DFT results

Q: What does DD-PBE0 on HSE06 geometries give for a vacancy of O next to a vacancy of O in hexagonal La2O3 in P-3m1 (charge -3, spin 3/2, on the O site with 4 La at a mean 2.39 Å and the O site with 4 La at a mean 2.39 Å, about C2h symmetry, nucleus: La with 7 O at 2.37 to 2.78 Å, 3.8 Å from the atom with the most spin, mean of 2 alike) (remark: hardly checked against measurements for such a metal; the ground state is unsure; the orbital term is left out, and may be large; the isotropic part lacks core polarization)?
A: The isotropic HFCC for lanthanum-139 is -29.5 MHz and the b(¹³⁹La) (A∥ = a_iso + 2b) is -2.68 MHz.